Relaxed structures from a DFT study of these cases:
- an O vacancy with added 2 H near the interface of SiO2 on the polar faces of GaN
- an O vacancy near the interface of SiO2 on the polar faces of GaN

They can include metastable forms and reference structures, such as a clean host or a free molecule. Learned potentials proposed many of the starting structures, and made any amorphous part.

A periodic cell (Ga79H8N75O72Si33, charge +4), relaxed in r2SCAN:
267
Lattice="11.4786 0 0 -0.4415 11.4701 0 0.483 -0.349 25.1699" pbc="T T T"
N 8.589 7.16 0.446
N 2.374 8.782 0.507
N 1.965 0.399 0.685
N 10.339 1.11 0.71
N 9.544 4.165 0.656
N 6.35 4.904 0.678
N 3.233 5.701 0.711
N 0.186 6.566 0.698
N 5.508 7.923 0.663
N 7.599 10.34 0.66
N 7.244 1.892 0.805
N 1.075 3.426 0.787
N 10.71 9.569 0.769
N 4.521 11.032 0.796
N 4.18 2.646 0.969
Ga 8.141 5.392 1.332
Ga 10.295 7.761 1.343
Ga 7.255 8.518 1.299
Ga 1.054 10.05 1.316
Ga 6.735 0.107 1.43
Ga 0.583 1.624 1.392
Ga 9.054 2.385 1.363
Ga 11.251 4.752 1.383
Ga 5.055 6.179 1.412
Ga 1.927 7.061 1.384
Ga 4.124 9.225 1.376
Ga 9.374 10.854 1.37
Ga 3.695 0.842 1.504
Ga 5.953 3.17 1.472
Ga 2.821 3.921 1.458
N 8.115 5.463 3.248
N 7.242 8.505 3.233
N 1.055 10.047 3.246
N 6.774 0.102 3.339
N 0.609 1.637 3.309
N 8.999 2.412 3.296
N 11.212 4.716 3.296
N 5.027 6.214 3.309
N 1.938 7.014 3.294
N 10.293 7.755 3.261
N 4.138 9.254 3.293
N 9.416 10.818 3.298
N 3.689 0.862 3.396
N 5.918 3.174 3.374
N 2.813 3.944 3.354
Ga 10.755 9.546 3.946
Ga 1.909 0.352 4.003
Ga 10.315 1.13 3.986
Ga 7.24 1.888 4.006
Ga 4.14 2.664 4.037
Ga 1.039 3.423 3.993
Ga 9.438 4.196 3.967
Ga 6.362 4.956 4.009
Ga 3.257 5.729 3.999
Ga 0.157 6.499 3.973
Ga 8.545 7.24 3.971
Ga 5.477 8.001 3.979
Ga 2.369 8.795 3.995
Ga 7.667 10.29 3.98
Ga 4.577 11.046 4.019
N 1.908 0.357 5.922
N 10.313 1.134 5.917
N 7.209 1.895 5.921
N 1.026 3.427 5.906
N 9.409 4.213 5.892
N 6.341 4.973 5.925
N 3.262 5.734 5.912
N 0.156 6.495 5.899
N 8.535 7.248 5.9
N 5.465 8.014 5.911
N 2.37 8.806 5.917
N 10.769 9.541 5.877
N 7.664 10.294 5.909
N 4.574 11.062 5.941
N 4.116 2.672 5.955
Ga 6.789 0.107 6.588
Ga 3.672 0.869 6.582
Ga 0.609 1.647 6.592
Ga 8.974 2.422 6.551
Ga 5.896 3.19 6.591
Ga 2.775 3.963 6.588
Ga 11.18 4.697 6.562
Ga 8.091 5.476 6.619
Ga 5.021 6.237 6.616
Ga 1.938 7.01 6.553
Ga 10.298 7.774 6.565
Ga 7.223 8.522 6.608
Ga 4.143 9.279 6.611
Ga 1.031 10.058 6.614
Ga 9.439 10.8 6.563
N 6.789 0.115 8.524
N 3.659 0.877 8.513
N 0.623 1.646 8.53
N 8.948 2.429 8.465
N 5.87 3.206 8.517
N 2.736 3.985 8.51
N 11.163 4.689 8.488
N 1.952 7.018 8.461
N 10.288 7.775 8.498
N 7.223 8.532 8.549
N 9.456 10.791 8.494
N 8.058 5.479 8.565
N 5.015 6.245 8.556
N 4.152 9.286 8.558
N 1.035 10.066 8.567
Ga 10.288 1.149 9.05
Ga 0.18 6.495 9.042
Ga 4.07 2.703 9.087
Ga 4.567 11.108 9.144
Ga 7.19 1.922 9.154
Ga 0.994 3.436 9.225
Ga 9.395 4.194 9.168
Ga 3.239 5.746 9.218
Ga 8.538 7.256 9.226
Ga 5.484 8.001 9.244
Ga 2.359 8.771 9.177
Ga 10.763 9.519 9.239
Ga 7.698 10.319 9.192
Ga 1.924 0.373 9.258
Ga 6.287 4.962 9.283
N 10.248 1.165 10.919
N 0.238 6.501 10.904
N 4 2.742 10.961
N 7.141 1.936 11.089
N 9.367 4.188 11.105
N 3.245 5.747 11.133
N 2.395 8.78 11.116
N 7.756 10.348 11.128
N 4.549 11.136 11.11
N 0.912 3.414 11.237
N 8.527 7.245 11.188
N 5.502 8.032 11.249
N 1.939 0.385 11.306
N 6.224 4.946 11.292
N 10.799 9.467 11.256
Ga 4.15 9.329 11.515
Ga 6.813 0.141 11.714
Ga 0.446 1.555 11.736
Ga 8.932 2.393 11.698
Ga 5.736 3.102 11.741
Ga 11.115 4.83 11.655
Ga 10.36 7.578 11.71
Ga 9.549 10.886 11.713
Ga 3.765 1.029 11.751
Ga 2.735 3.98 11.818
Ga 8.027 5.436 11.813
Ga 1.912 6.981 11.824
Ga 7.292 8.594 11.9
Ga 1.101 10.008 11.929
Ga 4.917 6.266 12.021
O 10.619 6.05 13.103
O 10.931 0.292 13.227
O 4.919 2.035 13.21
H 2.757 3.916 13.341
H 1.714 6.91 13.334
O 6.171 11.224 13.438
O 8.901 1.952 13.455
O 8.158 5.339 13.612
O 7.46 8.896 13.692
O 1.414 9.678 13.673
O 4.736 6.498 13.844
Si 9.788 0.897 14.288
Si 9.588 5.583 14.291
Si 7.066 10.301 14.403
Si 4.959 2.405 14.812
O 8.451 11.104 14.803
O 6.01 3.654 14.938
O 3.516 10.604 14.907
O 10.113 4.231 14.983
Si 2.313 9.496 14.975
Si 3.87 6.675 15.201
O 3.019 8.053 15.152
O 3.485 2.835 15.323
O 2.809 5.433 15.334
O 9.605 6.795 15.374
O 10.535 1.655 15.508
O 5.449 1.161 15.714
O 0.956 3.461 15.693
O 6.062 10.156 15.69
Si 10.863 3.182 15.947
Si 2.477 3.959 15.898
Si 4.725 11.044 15.896
O 7.317 5.839 16.138
Si 6.736 4.303 16.233
O 1.42 9.786 16.299
Si 8.474 6.944 16.501
O 4.716 6.727 16.647
O 8.117 8.523 16.69
O 7.877 3.287 16.753
O 10.319 10.068 16.845
O 5.606 4.396 17.408
Si 0.305 9.677 17.417
O 4.202 10.816 17.431
O 10.339 3.346 17.501
O 2.646 4.031 17.496
Si 8.867 9.719 17.486
O 7.868 10.971 17.721
Si 5.208 5.873 17.951
O 9.035 6.53 17.976
O 0.228 8.147 18.018
Si 8.813 3.198 18.074
O 0.74 10.697 18.645
Si 2.604 4.852 18.848
Si 4.749 0.021 18.87
O 8.563 1.816 18.873
O 6.519 6.365 18.864
Si 7.855 0.38 19.009
O 3.795 1.331 19.024
O 3.967 5.734 19.017
O 1.305 5.824 19.004
O 9.285 9.287 19.023
Si 8.086 5.939 19.139
O 6.258 0.475 19.188
O 8.359 4.345 19.151
Si 0.835 7.337 19.258
O 2.21 8.15 19.641
O 2.519 3.678 19.965
O 3.817 10.342 19.988
Si 1 -0.212 20.147
Si 2.954 2.139 20.139
O 1.615 1.255 20.416
Si 9.245 10.162 20.383
O 7.933 11.09 20.373
Si 2.659 9.389 20.533
O 8.642 6.537 20.58
O 11.27 7.338 20.558
O 10.505 11.166 20.613
O 1.407 10.21 21.122
Si 9.795 7.452 21.23
O 3.968 2.251 21.424
O 9.324 8.972 21.49
H 3.42 7.594 21.611
O 3.132 8.465 21.921
H 0.785 8.828 22.79
Si 4.221 2.7 22.914
O 9.988 6.992 22.881
O 5.755 3.11 23.295
O 1.119 0.317 23.48
O 10.245 2.345 23.459
O 3.344 4.005 23.457
O 7.3 6.403 23.539
O 9.22 10.788 23.508
O 7.014 -0.306 23.643
O 11.518 4.717 23.573
O 2.656 6.59 23.638
O 1.128 8.357 23.573
O 8.888 4.705 23.652
O 5.137 6.013 23.688
O 4.717 8.529 23.732
O 7.237 8.71 23.674
O 3.037 10.282 23.665
O 3.671 1.365 23.761
Si 2.911 8.471 23.811
Ga 10.826 0.675 23.928
Ga 6.648 4.569 23.94
Si 8.9 6.373 23.919
Ga 0.717 6.36 23.961
Si 2.565 0.188 24.115
Si 10.251 3.81 24.054
Si 6.083 7.545 24.067
Si 7.839 10.196 24.054
Ga 4.97 10.472 24.081
Si 3.697 5.419 24.157
H 1.59 3.112 24.936
H 11.177 9.233 24.92
H 7.654 1.508 24.954
H 4.701 2.213 25.134

A periodic cell (Ga79H8N75O72Si33, charge +3, net moment 1 μB), relaxed in r2SCAN:
267
Lattice="11.4786 0 0 -0.4415 11.4701 0 0.483 -0.349 25.1699" pbc="T T T"
N 2.306 8.854 0.329
N 8.535 7.174 0.46
N 5.51 8.072 0.512
N 3.166 5.737 0.593
N 4.564 11.148 0.636
N 9.445 4.201 0.714
N 6.28 4.964 0.655
N 0.121 6.536 0.674
N 1.92 0.515 0.796
N 10.327 1.204 0.829
N 1.021 3.493 0.847
N 10.71 9.613 0.785
N 7.698 10.421 0.784
N 7.215 1.972 0.853
N 4.143 2.73 0.988
Ga 1.875 7.098 1.244
Ga 4.098 9.358 1.165
Ga 8.06 5.439 1.346
Ga 4.991 6.28 1.264
Ga 10.285 7.792 1.305
Ga 7.279 8.588 1.316
Ga 1.031 10.142 1.312
Ga 6.743 0.166 1.405
Ga 3.715 0.902 1.444
Ga 9.004 2.435 1.444
Ga 11.176 4.783 1.399
Ga 0.559 1.724 1.496
Ga 5.915 3.245 1.486
Ga 2.771 3.988 1.46
Ga 9.441 10.927 1.461
N 4.11 9.321 3.148
N 4.99 6.288 3.202
N 1.911 7.068 3.194
N 10.268 7.801 3.241
N 7.221 8.555 3.235
N 1.039 10.096 3.242
N 6.761 0.151 3.331
N 11.169 4.756 3.319
N 8.075 5.512 3.262
N 3.684 0.911 3.361
N 0.59 1.696 3.397
N 8.971 2.456 3.366
N 5.891 3.232 3.388
N 2.785 4.001 3.358
N 9.426 10.869 3.372
Ga 3.234 5.8 3.936
Ga 0.142 6.548 3.931
Ga 5.431 8.065 3.899
Ga 2.367 8.835 3.915
Ga 1.913 0.4 3.994
Ga 10.3 1.184 4.039
Ga 7.203 1.935 4.016
Ga 4.113 2.71 4.019
Ga 1.015 3.49 4.014
Ga 9.4 4.25 3.988
Ga 6.311 5.029 3.977
Ga 8.526 7.285 3.96
Ga 10.753 9.576 3.953
Ga 7.651 10.344 3.976
Ga 4.559 11.086 3.967
N 1.903 0.393 5.919
N 7.186 1.934 5.932
N 4.097 2.709 5.944
N 1.012 3.473 5.925
N 9.386 4.256 5.912
N 6.312 5.022 5.903
N 3.247 5.78 5.865
N 0.145 6.537 5.871
N 8.52 7.289 5.893
N 5.442 8.059 5.853
N 2.365 8.84 5.859
N 10.762 9.573 5.884
N 7.65 10.335 5.908
N 4.559 11.095 5.906
N 10.298 1.175 5.962
Ga 1.925 7.052 6.513
Ga 6.768 0.142 6.575
Ga 3.666 0.904 6.565
Ga 0.606 1.684 6.591
Ga 8.951 2.462 6.558
Ga 5.874 3.234 6.574
Ga 2.767 4.01 6.567
Ga 11.164 4.743 6.554
Ga 8.064 5.519 6.605
Ga 4.997 6.288 6.58
Ga 10.287 7.806 6.552
Ga 7.199 8.559 6.577
Ga 4.128 9.316 6.572
Ga 1.031 10.089 6.588
Ga 9.428 10.83 6.562
N 1.942 7.046 8.428
N 6.778 0.141 8.516
N 3.657 0.904 8.502
N 0.62 1.672 8.53
N 8.935 2.455 8.471
N 5.859 3.234 8.505
N 2.733 4.015 8.495
N 11.153 4.718 8.482
N 5.003 6.276 8.528
N 10.278 7.799 8.488
N 7.209 8.557 8.527
N 4.142 9.313 8.528
N 1.031 10.091 8.548
N 9.448 10.813 8.495
N 8.044 5.508 8.554
Ga 10.281 1.175 9.037
Ga 0.174 6.523 9.024
Ga 7.176 1.948 9.148
Ga 4.063 2.731 9.078
Ga 4.558 11.13 9.131
Ga 1.923 0.396 9.243
Ga 0.99 3.463 9.209
Ga 9.384 4.222 9.154
Ga 3.23 5.775 9.192
Ga 8.525 7.283 9.209
Ga 5.472 8.028 9.22
Ga 2.353 8.794 9.15
Ga 10.761 9.543 9.222
Ga 7.686 10.342 9.178
Ga 6.275 4.989 9.261
N 10.245 1.181 10.908
N 0.235 6.518 10.887
N 3.998 2.755 10.957
N 7.135 1.949 11.088
N 9.366 4.202 11.088
N 3.241 5.763 11.108
N 2.39 8.792 11.089
N 7.751 10.362 11.117
N 4.546 11.147 11.101
N 0.913 3.429 11.224
N 8.523 7.261 11.175
N 5.495 8.046 11.232
N 10.8 9.481 11.245
N 1.94 0.399 11.293
N 6.223 4.955 11.269
Ga 4.142 9.341 11.497
Ga 11.115 4.841 11.636
Ga 6.809 0.152 11.713
Ga 0.446 1.568 11.721
Ga 8.931 2.409 11.687
Ga 5.731 3.112 11.738
Ga 10.357 7.591 11.691
Ga 9.547 10.9 11.694
Ga 3.763 1.041 11.752
Ga 2.733 3.998 11.807
Ga 8.026 5.447 11.793
Ga 1.91 6.996 11.802
Ga 7.286 8.608 11.886
Ga 1.105 10.022 11.916
Ga 4.919 6.268 11.99
O 10.629 6.038 13.089
O 10.953 0.302 13.203
O 4.901 2 13.209
H 2.764 3.944 13.331
H 1.716 6.912 13.311
O 8.92 1.956 13.443
O 6.189 11.243 13.441
O 8.171 5.317 13.587
O 1.478 9.691 13.648
O 7.452 8.902 13.678
O 4.776 6.406 13.818
Si 9.811 0.898 14.269
Si 9.598 5.564 14.274
Si 7.083 10.31 14.399
Si 4.957 2.352 14.821
O 8.484 11.096 14.774
O 6.041 3.578 14.921
O 10.112 4.218 14.987
Si 2.359 9.449 14.957
O 3.546 10.569 14.957
O 3.092 8.013 15.058
Si 3.922 6.631 15.174
O 3.489 2.816 15.317
O 9.617 6.784 15.346
O 2.844 5.41 15.363
O 10.562 1.645 15.49
O 0.962 3.467 15.688
O 6.107 10.161 15.702
O 5.422 1.123 15.76
Si 10.874 3.17 15.947
Si 2.49 3.936 15.917
Si 4.746 10.997 15.961
O 7.37 5.757 16.111
Si 6.766 4.232 16.216
O 1.455 9.64 16.278
Si 8.502 6.881 16.495
O 4.79 6.713 16.596
O 8.116 8.447 16.714
O 7.888 3.207 16.756
O 10.389 9.858 16.864
O 5.622 4.359 17.369
O 10.346 3.304 17.501
O 2.641 3.972 17.517
Si 0.399 9.582 17.456
Si 8.924 9.604 17.514
O 4.26 10.684 17.491
O 7.981 10.903 17.737
Si 5.265 5.853 17.905
O 9.097 6.446 17.949
Si 8.823 3.137 18.082
O 0.467 8.123 18.206
O 0.801 10.732 18.552
O 6.578 6.338 18.799
O 8.57 1.756 18.881
Si 2.702 4.786 18.876
Si 4.816 -0.186 18.974
Si 7.925 0.288 19.03
O 4.029 5.72 18.957
O 9.321 9.164 19.046
O 3.857 1.124 19.107
O 8.371 4.294 19.147
O 1.401 5.733 19.122
Si 8.13 5.897 19.124
O 6.327 0.311 19.224
Si 0.957 7.246 19.456
O 2.765 3.606 19.987
Si 1.076 -0.227 20.073
O 2.29 7.945 20.098
O 3.946 10.116 20.097
Si 3.034 2.027 20.163
O 1.6 1.282 20.337
Si 9.332 10.08 20.385
O 8.025 11.018 20.39
O 10.581 11.096 20.533
O 8.637 6.516 20.559
O 11.267 7.165 20.613
Si 2.757 9.293 20.834
O 1.507 10.27 21.05
Si 9.809 7.378 21.263
O 4.001 2.029 21.482
O 9.406 8.92 21.513
H 2.587 6.212 22.386
O 3.132 8.682 22.395
H 4.504 8.55 22.752
O 9.913 6.851 22.876
Si 4.293 2.419 22.979
O 5.421 8.737 23.149
O 2.426 5.949 23.307
O 5.819 2.837 23.368
O 5.039 5.545 23.426
O 7.204 6.49 23.488
O 0.825 7.962 23.536
O 9.825 2.303 23.575
O 3.311 3.56 23.646
O 11.312 4.572 23.582
O 1.132 1.224 23.693
O 8.673 4.705 23.712
O 1.819 10.339 23.736
O 9.68 10.713 23.687
O 7.505 -0.191 23.752
O 3.808 1.066 23.819
O 7.836 8.729 23.804
Si 2.175 8.784 23.779
Ga 5.271 10.907 23.797
Ga 6.528 4.485 23.9
Ga 0.507 6.218 23.913
Si 8.786 6.39 23.928
Ga 10.848 0.873 24.04
Si 3.654 5.089 24.042
Si 6.457 7.867 23.997
Si 10.018 3.777 24.113
Si 2.368 0.381 24.229
Si 8.23 10.27 24.185
H 11.127 9.309 24.934
H 7.693 1.592 24.999
H 1.508 3.083 24.996
H 4.707 2.355 25.155

A periodic cell (Ga79H8N75O72Si33, charge +4), relaxed in r2SCAN:
267
Lattice="11.4786 0 0 -0.4415 11.4701 0 0.483 -0.349 25.1699" pbc="T T T"
H 4.199 2.703 -0.001
N 2.318 8.813 0.332
N 8.49 7.203 0.435
N 3.175 5.69 0.542
N 5.496 8.111 0.529
N 6.27 4.947 0.644
N 9.415 4.225 0.673
N 0.112 6.515 0.654
N 10.707 9.611 0.743
N 7.678 10.476 0.748
N 1.963 0.497 0.77
N 10.355 1.222 0.787
N 1.02 3.488 0.836
N 4.549 11.143 0.757
N 7.212 1.974 0.862
N 4.139 2.705 1.003
Ga 4.995 6.276 1.239
Ga 1.878 7.048 1.232
Ga 4.091 9.326 1.239
Ga 8.041 5.461 1.337
Ga 10.268 7.785 1.274
Ga 7.277 8.618 1.315
Ga 1.027 10.118 1.311
Ga 9.012 2.447 1.422
Ga 11.157 4.767 1.389
Ga 9.441 10.943 1.427
Ga 6.762 0.188 1.481
Ga 3.704 0.909 1.526
Ga 0.58 1.714 1.484
Ga 5.911 3.244 1.508
Ga 2.769 3.974 1.48
N 8.069 5.517 3.25
N 4.987 6.291 3.181
N 1.912 7.056 3.176
N 10.266 7.799 3.212
N 7.22 8.57 3.228
N 4.103 9.32 3.187
N 1.038 10.092 3.231
N 8.973 2.457 3.344
N 11.163 4.748 3.302
N 9.425 10.874 3.339
N 6.759 0.155 3.373
N 3.679 0.912 3.41
N 0.598 1.688 3.38
N 5.886 3.232 3.4
N 2.783 3.998 3.366
Ga 3.238 5.799 3.942
Ga 0.135 6.543 3.922
Ga 5.436 8.059 3.912
Ga 2.355 8.823 3.929
Ga 10.745 9.574 3.943
Ga 1.902 0.392 4.019
Ga 10.3 1.185 4.032
Ga 7.21 1.948 4.036
Ga 1.01 3.485 4.018
Ga 9.394 4.252 3.986
Ga 6.308 5.035 3.981
Ga 8.525 7.29 3.954
Ga 7.661 10.346 3.993
Ga 4.556 11.083 4.012
Ga 4.112 2.717 4.053
N 1.898 0.39 5.932
N 7.187 1.938 5.942
N 1.009 3.472 5.922
N 9.384 4.256 5.904
N 6.31 5.025 5.902
N 3.247 5.781 5.865
N 0.143 6.536 5.858
N 8.52 7.291 5.883
N 5.443 8.058 5.857
N 2.36 8.838 5.863
N 10.759 9.574 5.871
N 7.653 10.337 5.915
N 4.558 11.095 5.933
N 10.298 1.175 5.951
N 4.095 2.711 5.964
Ga 1.922 7.049 6.52
Ga 6.772 0.144 6.593
Ga 3.662 0.904 6.588
Ga 0.601 1.685 6.603
Ga 8.955 2.464 6.567
Ga 5.875 3.239 6.591
Ga 2.762 4.013 6.581
Ga 11.161 4.743 6.556
Ga 8.063 5.521 6.608
Ga 4.997 6.288 6.593
Ga 10.286 7.806 6.551
Ga 7.201 8.559 6.587
Ga 4.125 9.312 6.588
Ga 1.025 10.085 6.601
Ga 9.431 10.832 6.57
N 1.941 7.046 8.43
N 6.778 0.143 8.527
N 3.655 0.906 8.517
N 0.618 1.674 8.536
N 8.936 2.457 8.475
N 5.859 3.237 8.516
N 2.729 4.016 8.503
N 11.153 4.719 8.48
N 5.002 6.277 8.535
N 10.278 7.801 8.483
N 7.209 8.559 8.531
N 4.141 9.313 8.537
N 9.45 10.815 8.496
N 8.044 5.509 8.552
N 1.03 10.091 8.554
Ga 10.281 1.176 9.049
Ga 0.172 6.524 9.027
Ga 4.061 2.734 9.092
Ga 4.558 11.131 9.145
Ga 7.178 1.951 9.16
Ga 0.987 3.465 9.222
Ga 9.384 4.225 9.16
Ga 3.228 5.776 9.203
Ga 8.527 7.284 9.213
Ga 5.473 8.029 9.232
Ga 2.351 8.794 9.162
Ga 10.759 9.542 9.232
Ga 7.689 10.344 9.186
Ga 1.919 0.397 9.258
Ga 6.276 4.991 9.273
N 10.244 1.183 10.916
N 0.235 6.521 10.887
N 3.997 2.759 10.969
N 7.136 1.953 11.097
N 9.366 4.206 11.092
N 3.241 5.764 11.116
N 2.39 8.794 11.098
N 7.753 10.364 11.121
N 4.547 11.148 11.113
N 0.912 3.431 11.233
N 8.524 7.261 11.176
N 5.496 8.047 11.241
N 1.939 0.402 11.299
N 6.225 4.957 11.275
N 10.799 9.484 11.252
Ga 4.143 9.342 11.509
Ga 11.115 4.845 11.641
Ga 6.811 0.154 11.72
Ga 0.443 1.568 11.74
Ga 8.931 2.413 11.697
Ga 5.731 3.115 11.75
Ga 10.358 7.592 11.7
Ga 9.549 10.904 11.703
Ga 3.762 1.044 11.762
Ga 2.731 4.001 11.821
Ga 8.027 5.45 11.802
Ga 1.908 6.996 11.809
Ga 7.29 8.609 11.89
Ga 1.104 10.025 11.924
Ga 4.92 6.267 11.997
O 10.629 6.051 13.087
O 10.969 0.322 13.207
O 4.899 2.009 13.22
H 2.758 3.951 13.347
H 1.708 6.908 13.318
O 6.205 11.249 13.449
O 8.929 1.966 13.453
O 8.177 5.322 13.594
O 7.471 8.905 13.679
O 1.47 9.702 13.659
O 4.777 6.384 13.824
Si 9.824 0.911 14.277
Si 9.605 5.574 14.277
Si 7.104 10.313 14.399
Si 4.966 2.363 14.83
O 8.506 11.098 14.774
O 6.05 3.589 14.923
O 3.562 10.568 14.941
O 10.132 4.23 14.984
O 3.099 8.013 15.032
Si 2.371 9.451 14.951
Si 3.93 6.635 15.178
O 9.627 6.796 15.347
O 3.505 2.824 15.352
O 2.861 5.415 15.42
O 10.567 1.658 15.504
O 0.976 3.473 15.709
O 6.127 10.163 15.702
O 5.439 1.127 15.757
Si 4.764 11 15.938
Si 10.885 3.185 15.954
Si 2.501 3.937 15.955
O 7.373 5.783 16.113
Si 6.77 4.256 16.212
O 1.49 9.63 16.292
Si 8.51 6.902 16.492
O 4.806 6.754 16.593
O 8.135 8.473 16.711
O 7.892 3.237 16.763
O 10.418 9.873 16.859
O 5.619 4.389 17.361
O 10.354 3.336 17.505
Si 0.418 9.561 17.451
Si 8.948 9.628 17.504
O 4.276 10.691 17.473
O 2.626 3.951 17.567
O 8.014 10.934 17.728
Si 5.272 5.885 17.894
O 9.1 6.471 17.95
Si 8.832 3.172 18.084
O 0.456 8.089 18.184
O 0.838 10.687 18.575
O 6.577 6.368 18.796
Si 4.849 -0.153 18.934
O 8.589 1.79 18.885
Si 2.725 4.799 18.903
O 4.031 5.755 18.945
Si 7.954 0.32 19.017
O 9.349 9.198 19.042
O 3.888 1.156 19.073
Si 8.126 5.925 19.119
O 6.354 0.337 19.209
O 8.375 4.324 19.155
O 1.417 5.725 19.198
Si 0.938 7.244 19.459
Si 1.097 -0.202 20.064
Si 3.068 2.037 20.143
O 2.848 3.636 20.05
O 2.262 7.998 20.07
O 3.979 10.15 20.078
O 1.62 1.316 20.289
Si 9.354 10.115 20.377
O 8.048 11.053 20.383
O 10.61 11.127 20.541
O 8.615 6.558 20.555
O 11.251 7.178 20.619
Si 2.762 9.34 20.756
O 1.558 10.34 21.076
Si 9.789 7.41 21.26
O 4.022 1.933 21.483
O 9.424 8.961 21.511
H 2.336 5.323 22.291
O 3.202 8.71 22.361
H 4.236 8.79 22.677
O 9.842 6.894 22.876
Si 4.445 2.247 22.958
O 2.385 5.585 23.228
O 5.049 5.303 23.34
O 5.951 2.663 23.361
O 0.942 7.823 23.444
O 5.267 9.051 23.408
O 9.821 2.322 23.549
O 11.223 4.583 23.492
O 7.093 6.638 23.489
O 9.606 10.849 23.627
O 7.387 -0.098 23.71
O 4.074 0.705 23.705
O 1.261 1.182 23.65
O 3.432 3.283 23.742
O 8.57 4.745 23.672
O 7.788 8.864 23.741
O 1.797 10.239 23.744
Si 2.211 8.7 23.796
Ga 6.561 4.373 23.894
Ga 0.539 6.131 23.908
Si 8.681 6.456 23.895
Ga 10.917 0.934 24.003
Si 3.681 4.886 24.022
Si 6.408 8.046 24.018
Si 9.946 3.809 24.074
Si 8.175 10.394 24.148
Ga 5.249 10.905 24.062
Si 2.445 0.277 24.207
H 11.126 9.315 24.893
H 7.663 1.585 25.009
H 1.526 3.062 24.988
